Computed values

DFT-r2SCAN run on CoP2 (space group P21/c) finished: elastic modulus c44 = 131 GPa, elastic modulus c55 = 108 GPa, elastic modulus c66 = 158 GPa, elastic modulus c15 = 26.5 GPa, elastic modulus c25 = -10.0 GPa, elastic modulus c35 = -61.8 GPa
DFT-r2SCAN run on GdNiP (gadolinium nickel phosphide) (space group P6₃/mmc) finished: elastic modulus c11 = 239 GPa, elastic modulus c12 = 100 GPa, elastic modulus c13 = 84.2 GPa, elastic modulus c33 = 164 GPa, elastic modulus c44 = 67.8 GPa
DFT-r2SCAN run on La3Zn2 (space group I4/mmm) finished: elastic modulus c11 = 65.9 GPa, elastic modulus c12 = 27.8 GPa, elastic modulus c13 = 27.8 GPa, elastic modulus c33 = 50.2 GPa, elastic modulus c44 = 32.4 GPa, elastic modulus c66 = 28.4 GPa
DFT-r2SCAN run on intermetallic LiPt (space group P6̄m2) finished: elastic modulus c11 = 298 GPa, elastic modulus c12 = 127 GPa, elastic modulus c13 = 46.1 GPa, elastic modulus c33 = 173 GPa, elastic modulus c44 = 27.4 GPa
r²SCAN+rVV10 run on C₈H₆Br₄ (space group P1̄) finished: elastic modulus c45 = -0.3 GPa, elastic modulus c46 = 0.6 GPa, elastic modulus c56 = 0.4 GPa
DFT-r2SCAN run on intermetallic Sr₂Ca₆Ru (space group Fm3̄m) finished: elastic modulus c11 = 21.6 GPa, elastic modulus c12 = 13.2 GPa, elastic modulus c44 = 10.8 GPa
DFT-r2SCAN run on Zn₃AuIrRhZr₃ (space group P6̄) finished: elastic modulus c11 = 233 GPa, elastic modulus c12 = 115 GPa, elastic modulus c13 = 128 GPa, elastic modulus c33 = 166 GPa, elastic modulus c44 = 70.4 GPa
DFT-r2SCAN run on IrTeSe2 (space group P1) finished: elastic modulus c44 = 31.9 GPa, elastic modulus c55 = 15.1 GPa, elastic modulus c66 = 21.5 GPa, elastic modulus c14 = -0.4 GPa, elastic modulus c15 = 0.0 GPa, elastic modulus c16 = 12.9 GPa
DFT-r2SCAN run on La2Ag4In5 (space group Immm) finished: elastic modulus c11 = 109 GPa, elastic modulus c12 = 47.2 GPa, elastic modulus c13 = 45.8 GPa, elastic modulus c22 = 70.9 GPa, elastic modulus c23 = 45.4 GPa, elastic modulus c33 = 137 GPa
r²SCAN+rVV10 run on C₂₄H₂₈N₂ (space group P1̄) finished: elastic modulus c45 = -1.9 GPa, elastic modulus c46 = -0.3 GPa, elastic modulus c56 = 0.6 GPa
DFT-r2SCAN run on intermetallic Zr₃Fe₈Ga (space group P3m1) finished: elastic modulus c11 = 244 GPa, elastic modulus c12 = 88.5 GPa, elastic modulus c13 = 77.9 GPa, elastic modulus c33 = 258 GPa, elastic modulus c44 = 54.7 GPa, elastic modulus c14 = 4.0 GPa
DFT-r2SCAN run on intermetallic Y₃MgAg (space group Cmcm) finished: elastic modulus c44 = 35.4 GPa, elastic modulus c55 = 20.7 GPa, elastic modulus c66 = 33.4 GPa
DFT-r2SCAN run on Sr₃Ni₂Zn₂As₄ (strontium nickel zinc arsenide) (space group P3̄m1) finished: elastic modulus c11 = 136 GPa, elastic modulus c12 = 47.2 GPa, elastic modulus c13 = 36.9 GPa, elastic modulus c33 = 107 GPa, elastic modulus c44 = 32.7 GPa, elastic modulus c14 = -4.5 GPa
DFT-r2SCAN run on intermetallic Nb₃CrMn₂ (space group P4/mmm) finished: elastic modulus c11 = 412 GPa, elastic modulus c12 = 120 GPa, elastic modulus c13 = 116 GPa, elastic modulus c33 = 392 GPa, elastic modulus c44 = 71.0 GPa, elastic modulus c66 = 71.7 GPa
r²SCAN+rVV10 run on HgAg₂GeTe₃S (space group Cm) finished: elastic modulus c46 = -0.7 GPa
DFT-r2SCAN run on Y2Ag4Zn3 (space group Fmmm) (remark: elastically unstable) finished: elastic modulus c44 = 45.4 GPa, elastic modulus c55 = -24.6 GPa, elastic modulus c66 = 40.9 GPa